- bismuth oxytelluride (Bi₂O₂Te) in I4/mmm, #139, (112) surface: r2SCAN+rVV10 VBM depth below vacuum 4.75 eV
- Mg₁₅BeO₁₆ in F4̄3m, #216: r2SCAN0 volume per atom 9.1 Å³ per atom
- KC₂HO₂N₁₀·H₂O in P2₁/c, #14: r²SCAN ΔHf -0.11 eV/atom
- Zn₂Ge₂Te₅ in P3̄m1, #164: r2SCAN+rVV10 ΔHf -0.15 eV/atom
- (210)-oriented Ti₁₃Rh₄Pt₁₅N₆ surface in Pm3̄m, #221: GGA-PBEsol surface energy per unit area 2.46 J m-2
- Ca₄TiN₄ in P1̄, #2, neutral point defect Vac(N): r²SCAN vacancy-induced Δμ_tot 1 μ_B
- SnMoO4F2 in P-1, (010) surface: r2SCAN+rVV10 semilocal ionization energy 9.65 eV, E_vac − E_CBM (semilocal DFT) 6.53 eV
- TiTa2Fe2CoAs3 in Imm2: r²SCAN density 9.98 g/cm³, energy above the convex hull of competing phases 49 meV atom⁻¹, cohesive energy per atom 5.33 eV/atom
- RbSc₇Ta₂B₁₆O₂ in P6̄m2, #187: r2SCAN+rVV10 elongation of the equilibrium crystal habit 1, fraction of the Wulff shape covered by the predominant {hkl} family 82 %
- Bi₃AsO₆ in C2/m, #12: r²SCAN volume per atom 16.4 Å³ per atom
- (011)-oriented Cu₂CdGe₃S₈ surface in P2, #3: r²SCAN (remark: may be polar) surface energy per unit area 0.52 J m-2
- Sc₂Ga₂Al₅ in P4/mmm, #123: r²SCAN magnetic moment per atom 0.00 Bohr magnetons per atom
- (100)-oriented Cs₂In₂SiSe₆ surface in I4/mcm, #140: r2SCAN+rVV10 VBM depth below vacuum 5.77 eV
- NaCu₃Ti₄O₁₂ in Cmmm, #65: r²SCAN density 4.73 g/cm³, energy above the convex hull of competing phases 84 meV atom⁻¹, cohesive energy per atom 5.58 eV/atom, DOS at the Fermi level 0.07 per eV per atom
- CdRh2S4 in Fd-3m: r²SCAN G-modulus 38 GPa, elastic modulus (E) 103 GPa
- AuInO2 in R-3m: r2SCANh computed Eg (direct) 2.27 eV, computed SOC-corrected band gap 0.91 eV, density 9.76 g/cm³, energy above the convex hull of competing phases 16 meV atom⁻¹